DFT results

At the GGA-PBE level, the (100) surface of FeNiSi2 (space group P21) (4.5 Å film) (remark: doubtful) shows a conduction band minimum below the vacuum level of 4.8 eV.